Simulation summary

TiGeN₂O [Cc, monoclinic]
functional: DFT (PBEsol)
bulk modulus K: 82 GPa

InGaAl₁₀Sb₂As₁₀ [Fmm2, orthorhombic]
functional: MACE-MPA-0 (machine-learned potential)
bulk modulus K: 71 GPa

Hg₂SeS [Cm, monoclinic]
functional: DFT (PBEsol)
bulk modulus K: 55 GPa

PdSi₃P₂ [P1, triclinic]
functional: PET-MAD-S 1.6 (machine-learned potential)
bulk modulus K: 107 GPa

Ta₃Nb₄CN₆ [P3m1, trigonal]
functional: HSE06 hybrid DFT
bulk modulus K: 351 GPa

ZrNb₃Fe₄P₄ [Pm, monoclinic]
functional: r2SCAN meta-GGA
bulk modulus K: 250 GPa

Cr₂Pd₂C [R3̄m, rhombohedral]
functional: DFT (PBEsol)
bulk modulus K: 231 GPa

Hf₅ZrSi₃ [Amm2, orthorhombic]
functional: DFT (PBEsol)
bulk modulus K: 145 GPa

In6Se3S5 [Cm]
functional: PET-MAD-S 1.6 (machine-learned potential)
bulk modulus K: 57 GPa

Nb₅MoSn₂ [P4̄m2, tetragonal]
functional: DFT (PBEsol)
bulk modulus K: 187 GPa

HgZnSSe [Pm, monoclinic]
functional: PET-MAD-S 1.6 (machine-learned potential)
bulk modulus K: 57 GPa

BaYPt₂ [P4/mmm, tetragonal]
functional: PET-OMAD-S (machine-learned potential)
bulk modulus K: 75 GPa

CaAgCu₃Ni [Cm, monoclinic]
functional: DFT (PBEsol)
bulk modulus K: 114 GPa

Ba₄Se₃Te [I4/mmm, tetragonal]
functional: PET-OMAD-S (machine-learned potential)
bulk modulus K: 36 GPa

KRb3CdP2 [R3m]
functional: PET-OMat-S (machine-learned potential)
bulk modulus K: 14 GPa

La₄H₁₁F [Cm, monoclinic]
functional: PET-MAD-S 1.6 (machine-learned potential)
bulk modulus K: 63 GPa